Calculated properties

DFT (PBE) predicts that the CdBiS₂Br (100) surface (space group C2/m) (thickness t = 19.9 Å) has an ionization potential of 4.98 eV. DFT (PBEsol) gives the SnSiO₄ (100) surface (space group I4̄) (thickness t = 10.5 Å) an ionization potential of 7.99 eV. vdW-DF-C09 predicts that a sheet of rhombohedral BN (layer count 3) (remark: doubtful) has an ionization potential of 5.64 eV. DFT (PBE) predicts that a sheet of WMoS3Se (space group Cm) (2 layers) (remark: doubtful) has an ionization potential of 5.66 eV. DFT (PBE) gives the RbTiPBr₂ (112̄0) surface (space group P6̄m2) (thickness t = 4.2 Å) an ionization potential of 3.26 eV. r2SCAN+rVV10 gives a (001) film of BaLa₂HfO₆ (~9 Å thick, indexed on the ordered crystal's axes) an ionization potential of 4.13 eV. AM05 gives a (10-10) film of GaP (about 10 Å thick) an ionization potential of 5.11 eV. DFT-LDA gives the LaBiAl₂O₆ (100) surface (space group I4̄2m) (thickness t = 8.1 Å) an ionization potential of 6.29 eV. HSE06@PBE predicts that the B1 MgO (001) surface (thickness t = 10.4 Å) has an ionization potential of 6.48 eV. Experimentally, MgO (Fm-3m) has an ionisation energy of 9.1 eV (UPS). r2SCAN+rVV10 predicts that the rock-salt AgCl (110) surface (thickness t = 9.6 Å) has an ionization potential of 5.63 eV. When AgCl (Fm-3m) is measured, the ionisation energy is 6 eV (photoemission threshold). PBE+D3(BJ) predicts that a sheet of Sn₃Se₂S₄ (space group P1̄) (layer count 2) has an ionization potential of 6.40 eV. DFT (PBEsol) predicts that the ScAlO₃ (112̄0) surface (space group R3c) (thickness t = 5.1 Å) has an ionization potential of 6.48 eV.